DFT results

Calculations on CH3C(CH)(CH3)NH2 adsorbed on the Mo(110) surface with RPBE//rev-vdW-DF2 (remark: the same calculation in rev-vdW-DF2 missed its lab check) yield a formation energy w.r.t. CH4(g) + NH3(g) + H2(g) of 3.39 eV.

Calculations on a Zr atom (bonded to 7 O at 2.03 to 2.26 Å; 6.3 Å into the orthorhombic Hf0.5Zr0.5O2 from the interface) in a stack of orthorhombic Hf0.5Zr0.5O2(100) on amorphous SiO2 with HSE (remark: one small model of the interface; the alloy is an ordered stand-in) yield a zirconium partial atomic charge (IAO scheme, ground state) of 1.62 e.

Calculations on an O atom (bonded to 2 In and 1 Ga; 2.66 Å from the defect) at an O vacancy (charge 0; the missing O was bonded to 1 In and 2 Ga; nearest metals Ga at 1.3 Å, Ga at 1.6 Å, In at 2.2 Å, In at 3.4 Å and Ga at 3.4 Å) in non-crystalline In–Ga–Zn oxide with [In]:[Ga]:[Zn] = 1:4:1 with r²SCAN (remark: such values missed their lab check; a learned potential made the glass) yield a NQCC C_Q for ¹⁷O of 5.16 MHz and a quadrupolar asymmetry of 0.20.

With r²SCAN, we obtain for an O atom (bonded to 3 In and 1 Zn; 2.86 Å from the defect) at interstitial H (charge -1; as a hydroxyl; nearest metals Zn at 2.4 Å, Ga at 2.4 Å, Zn at 2.7 Å, In at 3.1 Å and In at 3.3 Å) in amorphous InGaZnO4 (remark: such values missed their lab check; a learned potential made the glass; metals trap two of the electrons, and in HSE06 such forms are almost never as stable as charge +1; includes a lasting rearrangement of the glass) a NQCC C_Q for ¹⁷O of -1.99 MHz and a quadrupolar asymmetry of 0.60.

With RPBE, we obtain for Si substituting for Al at the RuAl(110)/Ta-terminated WC-type TaN(0001) coincidence interface (1 solute per 1.51 nm², 6:10 surface unit cell match, twist angle 24.7°, TaN strain 1.6% and -0.5%) (remark: not checked against measurements; an idealized interface, with no sites tried inside the TaN) a lowest segregation energy, referenced to a substitutional site in bulk RuAl (negative values favour segregation) of -0.23 eV.

With LAK on r²SCAN geometries, we obtain for an O atom (neighbours Zn at 1.88 Å (which has 4 O), Zn at 1.97 Å (5 O), Zn at 2.01 Å (4 O), Ga at 2.15 Å (5 O); 3.74 Å from the defect) at interstitial H (charge -1; as H on metal; nearest metals Zn at 1.6 Å, Zn at 1.7 Å, Zn at 2.7 Å, Zn at 3.0 Å and Zn at 3.0 Å) in amorphous In-Ga-Zn oxide (In:Ga:Zn = 1:3:6) (remark: such values missed their lab check; a learned potential made the glass; usually not the lowest form at this charge) a NQCC C_Q for ¹⁷O of 2.64 MHz and a quadrupolar asymmetry of 0.70.

With r²SCAN+rVV10 with its own Born charges and ε∞, we obtain for perovskite SrTiO3 ((111) film clamped to the lattice of SrVO3, space group P-1, pseudocubic axes a ≤ b ≤ c, single domain at 0 K and fixed strain) (remark: this method missed its lab check; functionals disagree over twofold along one direction; omits the quantum motion that keeps real SrTiO3 non-polar) a static κ along the a axis of 287, a static permittivity ε_b of 286 and a static dielectric constant along c of 260.

Calculations on Ir on Hf's site in HfO2 [Pca21] with r²SCAN (remark: the spin is unsure) yield a number of unpaired electrons per defect of charge +3 of 2, a number of unpaired electrons per defect of charge +2 of 3, a number of unpaired electrons per defect of charge 0 of 1, a number of unpaired electrons per defect of charge -1 of 0.0, a number of unpaired electrons per defect of charge -3 of 0.0 and an on-site magnetic moment of Ir in the +3 charge state, integrated over the PAW sphere of 0.87 μ_B.

With r²SCAN+rVV10, we obtain for Al,Ti-codoped polar orthorhombic (Pca2_1) HfO2 with Al on 6.25% and Ti on 3.12% of the cation sites and compensating vacancies on 1.56% of the O sites (fully relaxed, single Hf29Al2TiO63 SQS) (remark: not checked against measurements) a cell parameter a of 5.226 angstrom, a cell length b of 4.986 angstrom and a lattice parameter c of 5.029 angstrom.

Calculations on an extra Cu atom in amorphous Ta2O5 (charge +1, Fermi level at mid-gap, mean over cells' lowest sites) with PBEsol on r²SCAN geometries (remark: not checked against measurements; a learned potential made the glass) yield an insertion energy relative to bulk Cu of 0.29 eV and a solution energy relative to an isolated Cu atom of -3.78 eV.

Calculations on a zinc interstitial in C-type Dy2O3 with G₀W₀@r²SCAN + r²SCAN relaxation energies (remark: a lower state may be missing; the host's gap may be too narrow; not converged with the cell's size; not checked against measurements; 4f levels left out) yield a (2+/0) defect level above the top of the valence band of 4.41 eV and a (0/-) defect level above the top of the valence band of 5.10 eV.

With r²SCAN on r²SCAN+rVV10 geometries, we obtain for an N atom (bonded to 2 C and Sn; N-C 1.44 to 1.46 Å, N-Sn 2.06 Å; one of 2 alike) of intact adsorbed Sn(NMe2)4 on clean Si(100)-p(2×2) surface with asymmetric dimers (surface concentration Γ = 0.85 nm⁻²) (remark: at best metastable, as a reacted form is lower) a Bader effective charge of nitrogen in the ground state of -1.21 e, a Bader atomic charge q(N) in the core-hole final state, hole charge counted of -1.18 e and an adsorbate Bader electron gain in the core-hole state (overstates charge transfer) of 0.36.

Calculations on an α-In2Se3/α-In2Se3 bilayer (top layer fourfold side up, bottom layer fourfold side down) undergoing interlayer translation from AbBcA BaCcB to AbBcA CbAaC (layers pressed together at 1 GPa, registry given from bottom to top, anions as capital letters) with rev-vdW-DF2 (remark: not checked against measurements; a layer's own planes slip at some shifts, so it may keep its form only by symmetry) yield a unit-cell parameter frozen at the single-layer value of 4.057 angstrom, a Δ(V_vac,top − V_vac,bottom) of -83.5 mV and a switchable 2D polarisation (half the magnitude of the change in vertical dipole per unit area) of 0.370 pC/m.

Calculations on SiMe2(NMe2)2 adsorbed on bare Rh(111) (molecular adsorption, coverage 1.01 nm⁻²) with rev-vdW-DF2 (remark: the same calculation in r2SCAN+rVV10 missed its lab check) yield a binding energy to the surface (negative if bound) of -1.69 eV.

Calculations on the gas-phase reaction Fe(thd)3 → Fe(thd)2 + thd (thd: 2,2,6,6-tetramethyl-3,5-heptanedionato) with a collision-limit estimate on PBE0-D3(BJ) (remark: not checked against measurements; a ground state's spin is unsure) yield an upper-bound log10 k(p→∞) at 200 °C, with k in s⁻¹ of -4.1, an upper-bound log10 k(p→∞) at 300 °C, with k in s⁻¹ of 0.5 and an upper-bound log10 k(p→∞) at 400 °C, with k in s⁻¹ of 3.7.

Calculations on a W atom (in F4W; bonded to 4 F, and to 2 N of the surface) of reacted WF6 (split into F4W (on Al and N) and 2 × F (on Al)) on clean AlN(10-10) (surface concentration Γ = 1.08 nm⁻²) with PBEsol ΔSCF on r²SCAN+rVV10 geometries (remark: its lab check passed, but had no case like this; its calibration, in a metal, may not carry over; other products may be lower; less sure, as electrons probably drifted into a level that the hole pulls down; less sure for a transition metal in a compound) yield a W 4f7/2 core-level binding energy (CLBE, from the surface's pre-adsorption vacuum level, aligned to one measured peak) of 39.71 eV.

With r²SCAN-D4//ωB97X-D3(BJ), we obtain for the gas-phase protolysis Rh(MeCp)(chd) + HCl → Rh(chd)Cl + MeCpH (MeCpH: 1-methylcyclopentadiene, chd: 1,3-cyclohexadiene) (remark: the same calculation in ωB97M-V missed its lab check on transition metals' reaction enthalpies) a H(products) − H(reactants) at 298 K of 82.3 kJ mol⁻¹.

With ωB97M-V/SMD//B3LYP-D4 with 12 explicit outer waters, we obtain for the complex formation equilibrium C3H4N2 + [Pb(H2O)6]²⁺ ⇌ [Pb(C3H4N2)(H2O)5]²⁺ + H2O in aqueous medium (ligand, in any protonation state: pyrazole) (remark: this method missed its lab check; the method's mean absolute error on like measurements is 1.8 log units) a base-10 logarithm of the binding constant K at 25 °C of 2.7 and a Δ_rG° at 25 °C of -15.4 kJ mol⁻¹.

With GGA-PBEsol, we obtain for a vacant calcium site in CaSi [Cmcm] (remark: the same calculation in r2SCAN missed its lab check on diffusion in compounds) a migration barrier along the a axis of 1.24 eV, an activation energy for diffusion along a (formation + migration), stoichiometric crystal at 300 °C of 2.81 eV, a migration barrier along b of 1.24 eV, an activation energy for diffusion along b (formation + migration), stoichiometric crystal at 300 °C of 2.81 eV, a migration energy E_m (∥ c) of 1.17 eV and an activation energy for diffusion along c (formation + migration), stoichiometric crystal at 300 °C of 2.74 eV.

With ωB97M-V//ωB97X-D3(BJ), we obtain for the gas-phase dissociation ZnEtF⁻ → ZnEt⁻ + F (remark: not checked against measurements; the ion is at best metastable; a dipole-bound anion wouldn't show in this basis) a dissociation energy D_0 of 4.68 eV.

Calculations on the gas-phase ion-pair dissociation e⁻ + SnF(NH2) → Sn(NH2)⁺ + F⁻ + e⁻ with ωB97M-V//ωB97X-D3(BJ) (remark: not checked against measurements) yield a 0 K thermochemical threshold energy of 8.48 eV.

With rev-vdW-DF2, we obtain for Ir(EtCp)(cod) adsorbed on Ir(111) precovered with 0.6 (EtCp) per nm² (1.61 nm² cell, cod: 1,5-cyclooctadiene) a net Bader charge of the adsorbate of 0.09 e, an adsorption-induced work function change of -0.54 eV and a top harmonic vibrational frequency of the adsorbed species of 3148 cm⁻¹.

Calculations on the reaction HfCpCl3 → Hf(C5H5)Cl2* + Cl* (HfCpCl3 = trichloro(cyclopentadienyl)hafnium) on hydroxylated monoclinic ZrO2(-111), with 4.5 bridging OH per nm² (1.33 nm² cell) with optB88-vdW//r²SCAN+rVV10 (remark: not checked against measurements) yield an energy change of reaction from isolated reactants to adsorbed products of -2.90 eV.

With PBE0-D3(BJ), we obtain for the gas-phase reaction SnMe2F2 → SnMe2F + F a bond dissociation enthalpy at 298 K of 492.5 kJ mol⁻¹ and an entropy of reaction at 298 K and 1 bar of 143 J/(mol K).